First-principles data

compound	space group	case	functional	remark	surface energy σ [J/m2]
HoSc$_{2}$Fe$_{9}$(10-14) surface	R-3m	-	DFT-r2SCAN	-	2.1
HfSi(010) surface	Cmcm	-	DFT-r2SCAN	-	1.8
Ti$_{5}$In$_{2}$(001) surface	C2/m	-	DFT-r2SCAN	-	1.6
TbNi2Sb2	P4/nmm	(100) surface, no spin	DFT-r2SCAN	-	0.8
Bi$_{23}$TcTe$_{24}$Se$_{24}$(001) surface	Cm	-	DFT-r2SCAN	-	0.2
LuTa3O9	P21/m	(101) surface	DFT-r2SCAN	may be polar	2.0
Ca$_{3}$Al$_{2}$O$_{6}$(-111) surface	P1	-	DFT-r2SCAN	-	0.9
Sc$_{5}$SbSe$_{4}$(105) surface	Immm	-	DFT-r2SCAN	-	0.5
Ir$_{3}$Si$_{2}$(10-12) surface	P-3m1	-	DFT-r2SCAN	-	2.3
AgZnInTe3	C2221	(021) surface	DFT-r2SCAN	-	0.3
LiRh2Si2	P4/mbm	(111) surface	DFT-r2SCAN	-	1.5
Ba$_{2}$CaSeO$_{6}$(210) surface	Fm-3m	-	DFT-r2SCAN	-	1.1
Pb$_{2}$HfZrO$_{6}$(010) surface	Cm	alternative termination	DFT-r2SCAN	-	1.0
ZrPd$_{2}$Al$_{5}$(101) surface	I4/mmm	-	DFT-r2SCAN	-	1.7
Na$_{3}$GeTe$_{3}$(111) surface	C2/c	-	r2SCAN+rVV10	-	0.3
Cs$_{6}$MgO$_{4}$(11-20) surface	P6$_{3}$mc	-	r2SCAN+rVV10	perhaps lowered by a distortion	0.2
Pt$_{7}$Cu(110) surface	Fm-3m	-	DFT-r2SCAN	-	2.0
MgZn4Se5	P3m1	(11-20) surface	DFT-r2SCAN	-	0.4
Mg$_{2}$RuZn$_{3}$(10-11) surface	R-3m	-	DFT-r2SCAN	-	1.3
Hf$_{2}$Ti$_{3}$C$_{4}$(001) surface	C2/m	-	DFT-r2SCAN	-	2.3
SrPt$_{4}$As$_{6}$(101) surface	C2/c	-	DFT-r2SCAN	may be polar	1.3
Cu$_{23}$Sn$_{6}$(311) surface	Fm-3m	-	DFT-r2SCAN	-	1.2
Sr2InN	Cmcm	(001) surface	DFT-r2SCAN	-	0.5
InGaBi$_{2}$(101) surface	I-42d	-	DFT-r2SCAN	-	0.4
AlTa2O6	P42/mnm	(110) surface	r2SCAN+rVV10	-	1.1
HgXe7I8F56	C2/m	(11-1) surface	r2SCAN+rVV10	-	0.2
La$_{8}$TiIr$_{24}$Ga$_{15}$(110) surface	Cmm2	-	DFT-r2SCAN	-	1.6
Ni$_{7}$Ge$_{4}$(101) surface	Imm2	NM calculation	DFT-r2SCAN	-	1.6
LaScPt2Ge2	P-3m1	(10-13) surface	DFT-r2SCAN	-	1.3
V2Fe3Pt3	Pmmm	(111) surface	DFT-r2SCAN	-	2.2
GdAl$_{3}$(210) surface	Pm-3m	-	DFT-r2SCAN	-	1.2
rhodarsenide (Rh$_{2}$As)	-	(100) face	DFT-r2SCAN	-	1.5